Relaxed structures from a DFT study of these cases:
- a C vacancy with added 2 H near the interface of nitrided SiO2 on the polar faces of 4H-SiC
- a C vacancy near the interface of nitrided SiO2 on the polar faces of 4H-SiC

They can include metastable forms and reference structures, such as a clean host or a free molecule. Learned potentials proposed many of the starting structures, and made any amorphous part.

A periodic cell (C82H5N13O62Si122), relaxed in r2SCAN:
284
Lattice="11.0972 0 0 -0.4268 11.089 0 -0.4669 -0.38 26.8402" pbc="T T T"
C 7.988 0.708 0.535
C 2.028 2.066 0.708
C 3.289 7.295 0.688
C 0.211 7.955 0.681
C 10.131 2.946 0.79
C 6.345 6.523 0.751
N 5.009 1.386 0.911
C 1.218 5.066 0.855
N 8.379 8.79 0.877
N 5.411 9.571 0.855
N 2.453 10.256 0.931
N 10.545 10.976 0.888
N 7.098 3.618 0.961
N 4.198 4.293 0.962
N 9.253 5.831 1
Si 7.109 10.011 1.242
Si 1.579 0.33 1.349
Si 9.731 1.14 1.299
Si 6.685 1.912 1.339
Si 3.762 2.597 1.349
Si 5.032 7.859 1.272
Si 1.997 8.557 1.322
Si 10.049 9.294 1.288
Si 4.144 10.765 1.347
Si 0.766 3.34 1.416
Si 8.779 4.143 1.425
Si 5.846 4.785 1.429
Si 2.949 5.521 1.417
Si 8.053 7.083 1.399
Si -0.156 6.256 1.459
C 1.581 0.384 3.237
C 9.686 1.138 3.204
C 6.717 1.867 3.228
C 3.719 2.601 3.244
C 4.999 7.778 3.188
C 1.995 8.502 3.218
C 10.128 9.244 3.202
C 7.137 10.032 3.171
C 4.15 10.74 3.233
C 0.75 3.342 3.282
C 8.835 4.094 3.293
C 5.86 4.835 3.297
C 2.888 5.569 3.284
C -0.118 6.293 3.309
C 7.984 7.063 3.276
Si 3.715 9.01 3.845
Si 8.842 10.491 3.84
Si 6.292 0.149 3.853
Si 3.293 0.88 3.868
Si 0.301 1.613 3.869
Si 8.413 2.358 3.882
Si 5.432 3.096 3.89
Si 2.458 3.835 3.903
Si 10.55 4.566 3.916
Si 7.561 5.335 3.919
Si 4.587 6.069 3.9
Si 1.593 6.787 3.893
Si 9.694 7.545 3.902
Si 6.703 8.304 3.854
Si 0.724 9.744 3.859
C 6.303 0.15 5.742
C 3.299 0.885 5.756
C 0.3 1.618 5.756
C 8.424 2.355 5.779
C 5.441 3.1 5.781
C 2.452 3.839 5.788
C 10.552 4.572 5.795
C 7.562 5.33 5.802
C 4.582 6.07 5.791
C 1.587 6.784 5.779
C 9.692 7.542 5.792
C 6.697 8.289 5.768
C 3.715 9.01 5.75
C 0.729 9.741 5.756
C 8.843 10.482 5.753
Si 4.175 10.748 6.342
Si 1.583 0.388 6.354
Si 9.7 1.111 6.394
Si 6.72 1.866 6.404
Si 3.734 2.607 6.399
Si 0.74 3.339 6.4
Si 8.839 4.087 6.404
Si 5.856 4.831 6.419
Si 2.877 5.566 6.41
Si -0.127 6.304 6.405
Si 7.981 7.056 6.418
Si 4.993 7.793 6.413
Si 2.006 8.503 6.381
Si 10.123 9.263 6.411
Si 7.132 10.005 6.402
C 1.595 0.386 8.229
C 4.191 10.76 8.204
C 9.713 1.097 8.282
C 6.723 1.87 8.298
C 3.742 2.614 8.28
C 0.742 3.335 8.283
C 8.834 4.088 8.278
C 5.85 4.833 8.312
C 2.873 5.567 8.295
C -0.134 6.304 8.284
C 7.98 7.054 8.315
C 4.981 7.793 8.313
C 1.996 8.496 8.277
C 10.126 9.264 8.315
C 7.123 10.002 8.306
Si 2.48 10.242 8.708
Si -0.07 -0.11 8.95
Si 8.002 0.633 8.937
Si 5.011 1.381 8.92
Si 2.049 2.085 8.886
Si 10.103 2.835 8.87
Si 7.136 3.6 8.935
Si 4.146 4.338 8.947
Si 1.159 5.09 8.894
Si 9.262 5.804 8.934
Si 6.265 6.565 8.948
Si 8.408 8.784 8.947
Si 5.396 9.522 8.945
Si 3.274 7.288 8.953
Si 0.284 8.012 8.953
H 2.71 10.357 10.152
C 2.066 2.094 10.748
C 10.093 2.826 10.722
C 8.017 0.636 10.838
C 5.024 1.43 10.823
C 7.135 3.612 10.833
C 1.149 5.095 10.762
C 9.234 5.783 10.838
C 6.248 6.584 10.847
C 8.384 8.804 10.845
C 0.032 -0.118 10.867
C 4.146 4.356 10.861
C 3.238 7.276 10.873
C 0.195 7.938 10.868
C 5.28 9.557 10.861
Si 0.734 3.323 11.168
Si 9.771 1.124 11.45
Si 6.723 1.888 11.449
Si 8.855 4.051 11.444
Si 7.972 7.06 11.446
H 1.884 9.739 11.356
Si 3.719 2.631 11.468
Si 5.862 4.846 11.483
Si 2.827 5.53 11.504
Si -0.172 6.225 11.502
Si 4.938 7.795 11.504
Si 10.119 9.282 11.493
Si 7.061 10.027 11.466
Si 1.792 0.445 11.647
Si 1.847 8.296 11.61
Si 4 10.913 11.566
C 0.732 3.308 12.897
C 9.733 1.159 13.346
C 6.684 1.88 13.324
C 7.988 7.057 13.313
C 3.69 2.603 13.394
C 8.894 4.04 13.364
C 5.898 4.835 13.398
C 2.815 5.49 13.447
C 4.95 7.727 13.426
C 10.11 9.302 13.409
C 7.097 10.01 13.356
C 4.131 10.717 13.447
C -0.145 6.229 13.466
C 1.938 8.42 13.466
C 1.591 0.415 13.614
Si 0.353 1.83 13.946
Si 8.409 2.349 13.934
Si 2.209 3.724 13.911
Si -0.384 4.366 13.919
Si 7.656 5.326 13.934
Si 6.255 0.158 13.986
Si 5.427 3.13 14.004
Si 9.666 7.571 13.979
Si 6.685 8.263 13.981
Si 3.668 8.971 13.971
Si 8.8 10.545 13.957
Si 3.335 0.893 14.097
Si 4.544 5.963 14.063
Si 1.547 6.686 14.148
Si 0.705 9.726 14.131
C 0.723 3.308 15.222
H 6.697 8.254 15.462
O 8.415 2.189 15.576
O 7.94 5.443 15.552
O 3.473 8.917 15.597
O 8.56 10.73 15.596
N 6.323 0.426 15.729
O 3.654 1.01 15.715
O 4.551 5.692 15.707
N 9.5 7.757 15.694
N 5.4 3.122 15.768
N 1.616 6.749 15.918
N 0.728 9.398 15.876
Si 7.948 0.758 16.217
Si 5.094 1.491 16.337
H 0.707 3.292 16.311
Si 2.123 8.398 16.335
Si 8.973 6.304 16.453
Si 5.01 4.508 16.744
O 10.333 5.42 16.745
Si -0.637 8.751 16.741
Si 0.588 6.226 17.227
O 6.111 5.179 17.738
O 7.954 0.877 17.796
O 3.903 3.938 17.831
O 8.212 6.771 17.77
O 0.008 7.658 17.77
O 2.591 8.371 17.861
O 9.735 9.671 17.859
O 4.964 1.556 17.956
Si 6.864 6.356 18.545
O 1.147 5.631 18.648
O 5.949 7.685 18.701
O 0.288 0.637 18.822
Si 4.003 2.608 18.768
O 2.533 1.971 18.96
Si 10.007 10.469 19.234
Si 7.629 0.396 19.296
O 6.037 10.348 19.335
Si 2.471 8.837 19.387
O 2.074 10.404 19.371
Si 1.731 0.728 19.563
O 9.012 -0.221 19.824
Si 5.539 8.847 19.755
O 7.424 5.821 19.956
O 3.951 8.785 20.023
O 10.134 6.227 20.141
Si 0.676 6.369 20.055
O 1.436 7.824 20.131
O 7.401 1.746 20.152
O 4.608 2.852 20.238
O -0.376 9.803 20.568
Si 8.796 5.53 20.768
O 8.92 3.902 20.878
O 6.241 8.449 21.15
O 1.424 0.86 21.164
Si 7.913 2.718 21.355
O 1.184 5.631 21.41
Si 5.119 2.635 21.752
Si 0.213 10.675 21.829
O 6.544 3.393 21.923
O 5.422 1.085 22.148
O 8.567 6.149 22.233
O 7.593 10.431 22.17
O 8.65 1.842 22.506
Si 6.603 9.211 22.511
O 10.529 0.054 22.771
O 3.978 3.135 22.765
O 1.264 9.907 22.796
Si 8.974 0.334 23.004
Si 1.287 5.783 23.009
O 5.298 9.816 23.24
O 2.345 6.926 23.44
Si 5.274 0.247 23.525
Si 7.721 6.619 23.503
O 7.326 8.172 23.471
O 1.822 4.381 23.582
O 6.39 5.71 23.664
O -0.107 6.141 23.733
O 3.715 0.235 23.871
Si 3.181 3.67 24.053
Si 2.035 10.363 24.155
O 8.631 0.016 24.572
O 4.588 7.325 24.693
O 6.143 0.873 24.763
O 4.197 4.688 24.794
Si 5.294 5.869 24.83
O 8.627 6.539 24.82
Si 2.99 7.53 24.784
O 2.573 9.065 24.929
O 1.499 0.134 25.12
O 2.653 2.532 25.074
Si 10.119 6.058 25.094
O -0.054 2.165 25.199
O 8.268 2.374 25.341
Si 7.602 0.871 25.504
O 9.981 4.474 25.454
Si 1.421 1.655 25.675
Si 9.733 2.916 25.812
O 2.524 6.707 26.112
O -0.288 7.152 26.113
O 6.137 5.873 26.202
H 0.796 4.694 26.605

A periodic cell (C82H5N13O62Si122, charge -1, net moment 1 μB), relaxed in r2SCAN:
284
Lattice="11.0972 0 0 -0.4268 11.089 0 -0.4669 -0.38 26.8402" pbc="T T T"
C 7.988 0.711 0.535
C 2.029 2.069 0.707
C 3.29 7.299 0.692
C 0.212 7.959 0.684
C 10.131 2.95 0.789
C 6.343 6.527 0.753
N 5.008 1.388 0.912
C 1.218 5.07 0.855
N 8.38 8.795 0.878
N 5.409 9.575 0.857
N 2.453 10.259 0.931
N 10.546 10.98 0.888
N 7.098 3.62 0.96
N 4.197 4.296 0.963
N 9.254 5.836 0.997
Si 9.732 1.144 1.304
Si 6.683 1.914 1.345
Si 5.031 7.864 1.282
Si 1.998 8.561 1.331
Si 10.05 9.299 1.295
Si 7.108 10.015 1.251
Si 1.58 0.333 1.358
Si 3.762 2.599 1.358
Si 0.766 3.344 1.42
Si 8.779 4.147 1.427
Si 5.845 4.787 1.433
Si 2.947 5.525 1.424
Si 8.053 7.087 1.402
Si 4.143 10.767 1.357
Si -0.154 6.261 1.465
C 1.581 0.388 3.241
C 9.686 1.143 3.201
C 6.714 1.868 3.23
C 3.717 2.602 3.248
C 4.998 7.783 3.193
C 1.997 8.507 3.223
C 10.131 9.249 3.203
C 7.135 10.037 3.175
C 4.148 10.743 3.239
C 0.749 3.346 3.281
C 8.835 4.099 3.29
C 5.859 4.839 3.295
C 2.886 5.574 3.287
C -0.115 6.299 3.311
C 7.985 7.067 3.273
Si 8.843 10.496 3.843
Si 6.285 0.151 3.869
Si 3.292 0.88 3.885
Si 0.302 1.617 3.877
Si 8.411 2.364 3.883
Si 5.43 3.099 3.895
Si 2.457 3.839 3.909
Si 10.551 4.572 3.919
Si 7.561 5.339 3.92
Si 4.587 6.073 3.905
Si 1.596 6.797 3.908
Si 9.695 7.549 3.906
Si 6.703 8.307 3.859
Si 3.714 9.016 3.863
Si 0.727 9.748 3.873
C 8.845 10.488 5.745
C 6.29 0.149 5.758
C 3.297 0.884 5.77
C 0.301 1.62 5.758
C 8.418 2.362 5.771
C 5.437 3.103 5.779
C 2.451 3.843 5.787
C 10.552 4.581 5.793
C 7.561 5.335 5.797
C 4.583 6.072 5.788
C 1.593 6.802 5.791
C 9.694 7.548 5.788
C 6.699 8.292 5.764
C 3.717 9.014 5.764
C 0.734 9.746 5.766
Si 1.587 0.384 6.39
Si 9.697 1.121 6.387
Si 6.714 1.868 6.407
Si 3.731 2.607 6.406
Si 0.738 3.344 6.402
Si 8.838 4.094 6.403
Si 5.855 4.833 6.42
Si 2.878 5.572 6.415
Si -0.121 6.315 6.411
Si 7.984 7.061 6.418
Si 4.996 7.795 6.419
Si 2.016 8.529 6.433
Si 10.128 9.269 6.414
Si 7.136 10.01 6.4
Si 4.153 10.742 6.399
C 1.582 0.393 8.246
C 9.695 1.115 8.261
C 6.716 1.875 8.292
C 3.737 2.611 8.279
C 0.736 3.349 8.277
C 8.832 4.099 8.272
C 5.851 4.83 8.305
C 2.879 5.568 8.289
C -0.127 6.32 8.285
C 7.986 7.055 8.307
C 4.992 7.788 8.308
C 2.016 8.525 8.321
C 10.133 9.27 8.306
C 7.139 10.003 8.289
C 4.174 10.749 8.266
Si -0.1 -0.088 8.933
Si 7.992 0.638 8.926
Si 5.008 1.373 8.928
Si 2.033 2.088 8.88
Si 10.098 2.845 8.861
Si 7.136 3.601 8.931
Si 4.145 4.33 8.946
Si 1.165 5.1 8.89
Si 9.273 5.814 8.93
Si 6.273 6.558 8.943
Si 8.424 8.784 8.939
Si 5.424 9.513 8.94
Si 3.281 7.288 8.964
Si 0.313 8.033 8.96
Si 2.46 10.295 8.984
C 2.043 2.079 10.737
C 10.084 2.84 10.711
C -0.111 -0.077 10.831
C 7.988 0.64 10.823
C 5.003 1.377 10.818
C 7.139 3.6 10.825
C 1.16 5.096 10.754
C 9.265 5.798 10.832
C 6.275 6.55 10.838
C 8.424 8.786 10.834
C 5.421 9.498 10.833
C 4.151 4.312 10.855
C 3.277 7.219 10.865
C 0.272 7.988 10.866
Si 0.73 3.325 11.157
Si 9.71 1.146 11.429
Si 6.696 1.871 11.434
Si 8.861 4.064 11.433
Si 7.991 7.054 11.435
H 3.082 9.513 11.422
Si 7.115 10.005 11.446
Si 4.082 10.734 11.449
Si 1.624 0.387 11.521
Si 3.705 2.582 11.455
Si 5.864 4.823 11.472
Si 2.846 5.512 11.491
Si -0.129 6.261 11.491
Si 4.976 7.763 11.483
Si 10.136 9.291 11.473
H 1.532 9.961 11.5
Si 1.968 8.392 11.593
C 0.73 3.316 12.884
C 9.72 1.17 13.332
C 6.68 1.882 13.309
C 7.997 7.058 13.304
C 7.111 10.01 13.34
C 3.686 2.599 13.374
C 8.895 4.048 13.356
C 5.901 4.83 13.39
C 2.822 5.486 13.439
C 4.963 7.724 13.412
C 10.118 9.309 13.394
C 4.135 10.711 13.383
C -0.135 6.239 13.455
C 1.954 8.424 13.466
C 1.576 0.423 13.559
Si 6.249 0.156 13.947
Si 0.352 1.831 13.921
Si 8.402 2.355 13.92
Si 2.21 3.722 13.896
Si -0.381 4.374 13.904
Si 7.658 5.329 13.922
Si 3.679 8.978 13.949
Si 8.806 10.553 13.942
Si 3.329 0.879 14.023
Si 5.418 3.124 13.982
Si 4.55 5.963 14.049
Si 9.678 7.579 13.96
Si 6.694 8.266 13.966
Si 1.559 6.695 14.125
Si 0.718 9.736 14.099
C 0.721 3.312 15.207
H 6.71 8.258 15.449
O 7.942 5.449 15.544
O 8.394 2.196 15.566
O 3.501 8.92 15.586
O 8.562 10.739 15.585
N 6.311 0.415 15.701
O 3.644 0.981 15.657
O 4.561 5.691 15.699
N 9.511 7.765 15.681
N 5.382 3.11 15.752
N 1.625 6.756 15.906
N 0.739 9.41 15.858
Si 7.932 0.758 16.19
Si 5.069 1.47 16.296
H 0.705 3.296 16.296
Si 2.138 8.409 16.304
Si 8.978 6.314 16.436
Si 5.01 4.499 16.724
O 10.336 5.43 16.742
Si -0.621 8.759 16.719
Si 0.595 6.237 17.208
O 6.114 5.167 17.727
O 7.937 0.872 17.775
O 3.908 3.936 17.825
O 8.211 6.775 17.757
O 0.013 7.666 17.76
O 2.59 8.389 17.841
O 9.745 9.675 17.844
O 4.929 1.531 17.921
Si 6.864 6.35 18.524
O 1.149 5.639 18.638
Si 3.997 2.596 18.743
O 5.943 7.676 18.693
O 0.278 0.646 18.822
O 2.519 1.981 18.955
Si 10.003 10.469 19.219
Si 7.623 0.391 19.271
O 6.031 10.343 19.324
Si 2.466 8.845 19.365
O 2.068 10.413 19.37
Si 1.722 0.735 19.556
Si 5.532 8.842 19.74
O 9.003 -0.228 19.804
O 7.423 5.821 19.942
Si 0.674 6.378 20.038
O 3.945 8.786 20.009
O 7.399 1.739 20.136
O 10.131 6.229 20.132
O 1.432 7.834 20.118
O 4.61 2.823 20.217
O -0.383 9.809 20.562
Si 8.793 5.528 20.753
O 8.917 3.899 20.862
O 6.229 8.45 21.141
O 1.417 0.867 21.16
Si 7.908 2.714 21.336
O 1.179 5.646 21.4
Si 5.116 2.626 21.733
Si 0.207 10.68 21.821
O 6.538 3.391 21.901
O 5.426 1.082 22.144
O 8.563 6.139 22.223
O 7.593 10.427 22.16
O 8.641 1.841 22.492
Si 6.6 9.209 22.5
O 3.976 3.131 22.748
O 10.524 0.057 22.766
O 1.259 9.914 22.79
Si 8.967 0.334 22.997
Si 1.284 5.787 23
O 5.302 9.817 23.24
O 2.338 6.93 23.438
Si 5.276 0.247 23.524
Si 7.722 6.614 23.495
O 7.325 8.166 23.455
O 1.823 4.382 23.56
O 6.391 5.706 23.663
O -0.108 6.138 23.731
O 3.716 0.235 23.863
Si 3.18 3.669 24.038
Si 2.032 10.367 24.149
O 8.623 0.016 24.564
O 4.585 7.325 24.673
O 6.142 0.875 24.762
O 4.196 4.686 24.778
Si 5.291 5.87 24.826
O 8.628 6.542 24.811
Si 2.989 7.532 24.782
O 2.572 9.068 24.919
O 1.5 0.139 25.114
O 2.65 2.534 25.061
Si 10.12 6.059 25.096
O -0.053 2.168 25.198
O 8.271 2.373 25.336
O 9.978 4.474 25.449
Si 7.601 0.871 25.508
Si 1.422 1.659 25.677
Si 9.734 2.917 25.815
O 2.531 6.712 26.112
O -0.288 7.156 26.111
O 6.127 5.88 26.2
H 0.797 4.699 26.605

A periodic cell (C82H5N13O62Si122), relaxed in r2SCAN:
284
Lattice="11.0972 0 0 -0.4268 11.089 0 -0.4669 -0.38 26.8402" pbc="T T T"
C 8.011 0.714 0.537
C 2.05 2.07 0.71
C 3.312 7.301 0.691
C 0.235 7.96 0.686
C 10.154 2.951 0.792
C 6.367 6.529 0.75
N 5.032 1.392 0.916
C 1.241 5.07 0.863
N 8.407 8.797 0.879
N 5.434 9.578 0.858
N 2.477 10.262 0.936
N 10.57 10.982 0.894
N 7.123 3.625 0.962
N 4.219 4.3 0.968
N 9.281 5.838 1.003
Si 7.134 10.018 1.244
Si 9.756 1.147 1.302
Si 6.709 1.919 1.341
Si 5.054 7.866 1.274
Si 2.021 8.564 1.329
Si 10.076 9.301 1.295
Si 1.603 0.335 1.358
Si 3.783 2.603 1.355
Si 0.788 3.344 1.422
Si 8.805 4.15 1.426
Si 5.87 4.791 1.431
Si 2.97 5.529 1.425
Si 8.079 7.089 1.397
Si 4.167 10.771 1.353
Si -0.128 6.264 1.469
C 1.607 0.389 3.247
C 9.715 1.146 3.208
C 6.742 1.875 3.228
C 5.023 7.785 3.19
C 2.022 8.512 3.227
C 10.159 9.251 3.21
C 7.165 10.039 3.171
C 4.174 10.747 3.24
C 3.74 2.606 3.25
C 0.772 3.346 3.29
C 8.862 4.104 3.294
C 5.884 4.841 3.296
C 2.908 5.579 3.293
C -0.087 6.303 3.321
C 8.011 7.07 3.273
Si 6.729 8.31 3.85
Si 8.872 10.499 3.839
Si 6.318 0.156 3.853
Si 3.316 0.884 3.881
Si 0.332 1.616 3.885
Si 8.44 2.368 3.879
Si 5.454 3.102 3.889
Si 2.48 3.843 3.908
Si 10.578 4.576 3.923
Si 7.586 5.342 3.916
Si 4.611 6.074 3.898
Si 1.623 6.806 3.915
Si 9.72 7.553 3.906
Si 3.741 9.018 3.854
Si 0.756 9.751 3.878
C 6.333 0.157 5.739
C 8.878 10.492 5.746
C 3.325 0.886 5.773
C 0.337 1.617 5.781
C 8.451 2.369 5.771
C 5.459 3.105 5.778
C 2.472 3.848 5.791
C 10.582 4.588 5.804
C 7.585 5.338 5.797
C 4.606 6.072 5.785
C 1.623 6.818 5.813
C 9.72 7.552 5.796
C 6.725 8.293 5.76
C 3.749 9.018 5.761
C 0.766 9.75 5.784
Si 1.625 0.38 6.411
Si 9.724 1.123 6.387
Si 6.745 1.876 6.391
Si 3.75 2.612 6.4
Si 0.764 3.347 6.41
Si 8.864 4.101 6.4
Si 5.878 4.834 6.412
Si 2.903 5.575 6.415
Si -0.094 6.325 6.418
Si 8.008 7.062 6.412
Si 5.023 7.791 6.405
Si 2.056 8.545 6.447
Si 10.156 9.272 6.416
Si 7.169 10.011 6.382
Si 4.202 10.751 6.357
C 4.255 10.764 8.209
C 1.636 0.375 8.306
C 9.721 1.117 8.267
C 6.75 1.888 8.278
C 3.747 2.612 8.279
C 0.755 3.349 8.294
C 8.855 4.111 8.274
C 5.867 4.829 8.302
C 2.897 5.567 8.294
C -0.096 6.338 8.3
C 8.007 7.056 8.307
C 5.017 7.776 8.297
C 10.16 9.275 8.318
C 7.176 10.002 8.275
C 2.072 8.56 8.381
Si -0.084 -0.088 8.946
Si 8.008 0.64 8.914
Si 5.043 1.394 8.89
Si 2.047 2.087 8.901
Si 10.108 2.851 8.864
Si 7.157 3.61 8.922
Si 4.162 4.327 8.942
Si 1.183 5.103 8.897
Si 9.296 5.825 8.931
Si 6.295 6.551 8.936
Si 8.447 8.781 8.934
Si 5.471 9.496 8.893
Si 3.314 7.274 8.972
Si 0.346 8.056 8.97
Si 2.613 10.332 8.975
C 10.064 2.843 10.717
C 7.948 0.637 10.811
C 4.986 1.37 10.779
C 2.015 2.069 10.77
C 7.136 3.601 10.818
C 1.157 5.098 10.766
C 9.273 5.811 10.838
C 6.278 6.534 10.835
C 8.418 8.778 10.83
C 5.42 9.455 10.789
C 10.899 -0.067 10.85
C 4.15 4.284 10.853
C 3.299 7.152 10.875
C 0.301 8.039 10.882
Si 0.703 3.34 11.173
Si 4.079 10.688 11.24
H 2.884 9.419 11.331
Si 9.638 1.162 11.436
Si 6.67 1.876 11.414
Si 8.85 4.073 11.439
Si 7.984 7.05 11.439
Si 7.1 9.995 11.429
H 1.731 10.39 11.397
Si 3.694 2.568 11.453
Si 5.858 4.812 11.473
Si 2.851 5.467 11.504
Si -0.128 6.272 11.507
Si 4.981 7.731 11.482
Si 10.109 9.295 11.493
Si 1.392 0.505 11.635
Si 1.995 8.265 11.629
C 0.686 3.317 12.902
C 4.022 10.696 13.23
C 9.664 1.176 13.341
C 6.629 1.882 13.281
C 7.969 7.058 13.307
C 7.058 10.007 13.313
C 3.648 2.598 13.363
C 8.86 4.047 13.362
C 5.875 4.826 13.391
C 4.936 7.719 13.409
C 10.074 9.312 13.402
C 2.797 5.477 13.451
C -0.161 6.244 13.463
C 1.913 8.418 13.465
C 1.491 0.448 13.588
Si 6.173 0.152 13.873
Si 8.342 2.355 13.922
Si 2.173 3.719 13.907
Si 10.676 4.385 13.917
Si 7.628 5.331 13.932
Si 3.639 8.975 13.919
Si 8.749 10.554 13.94
Si 3.271 0.878 13.982
Si 0.28 1.858 13.969
Si 5.378 3.121 13.979
Si 9.643 7.58 13.974
Si 6.662 8.267 13.964
Si 4.527 5.956 14.06
Si 1.53 6.687 14.145
Si 0.669 9.734 14.111
C 0.676 3.327 15.228
H 6.684 8.274 15.445
O 7.924 5.451 15.548
N 6.223 0.384 15.632
O 3.591 0.943 15.605
O 8.308 2.175 15.561
O 3.469 8.954 15.555
O 8.49 10.722 15.574
N 5.33 3.092 15.742
O 4.547 5.684 15.704
N 9.484 7.768 15.687
N 1.613 6.766 15.911
N 0.714 9.411 15.853
Si 7.84 0.727 16.166
Si 5.002 1.447 16.268
H 0.659 3.317 16.317
Si 2.124 8.425 16.305
Si 8.955 6.317 16.45
Si 4.992 4.486 16.733
O 10.321 5.44 16.74
Si 10.453 8.761 16.726
Si 0.581 6.243 17.217
O 7.816 0.831 17.746
O 6.105 5.153 17.724
O 3.894 3.924 17.83
O 8.183 6.779 17.763
O 0 7.674 17.758
O 2.584 8.409 17.834
O 9.726 9.685 17.837
O 4.861 1.495 17.887
Si 6.842 6.338 18.538
O 1.141 5.641 18.635
Si 3.969 2.575 18.74
O 5.911 7.655 18.714
O 0.253 0.651 18.819
O 2.482 1.987 18.948
Si 9.979 10.476 19.219
Si 7.573 0.376 19.267
O 5.991 10.323 19.349
Si 2.442 8.849 19.368
O 2.045 10.416 19.364
Si 1.696 0.738 19.558
O 8.97 -0.222 19.773
Si 5.501 8.82 19.766
O 7.414 5.807 19.947
Si 0.662 6.372 20.044
O 3.912 8.771 20.024
O 7.373 1.737 20.114
O 10.122 6.212 20.124
O 1.401 7.837 20.105
O 4.601 2.776 20.205
O -0.411 9.819 20.563
O 8.91 3.881 20.847
Si 8.788 5.51 20.754
O 1.402 0.868 21.16
O 6.197 8.429 21.165
Si 7.891 2.704 21.319
O 1.18 5.646 21.401
Si 5.11 2.611 21.728
Si 0.194 10.682 21.825
O 6.525 3.391 21.879
O 7.605 10.4 22.142
O 5.438 1.076 22.155
O 8.573 6.117 22.227
O 8.616 1.824 22.475
Si 6.604 9.195 22.512
O 3.969 3.125 22.735
O 10.518 0.064 22.774
O 1.253 9.914 22.788
Si 8.956 0.323 22.985
Si 1.293 5.784 23.002
O 5.326 9.819 23.272
O 2.357 6.918 23.436
Si 5.284 0.247 23.539
Si 7.734 6.6 23.498
O 7.341 8.153 23.456
O 1.825 4.375 23.562
O 6.403 5.694 23.664
O -0.095 6.145 23.734
O 3.72 0.227 23.86
Si 3.186 3.664 24.032
Si 2.035 10.36 24.146
O 8.606 0.008 24.551
O 4.6 7.319 24.683
O 6.138 0.891 24.78
O 4.204 4.68 24.772
Si 5.302 5.861 24.825
O 8.64 6.531 24.816
Si 3.002 7.526 24.78
O 2.576 9.059 24.914
O 1.512 0.131 25.122
O 2.665 2.53 25.061
Si 10.135 6.059 25.099
O -0.036 2.163 25.201
O 8.292 2.371 25.337
Si 7.608 0.876 25.504
O 10.003 4.474 25.456
Si 1.439 1.654 25.675
Si 9.754 2.916 25.814
O 2.543 6.71 26.115
O -0.273 7.155 26.117
O 6.141 5.868 26.2
H 0.816 4.699 26.613
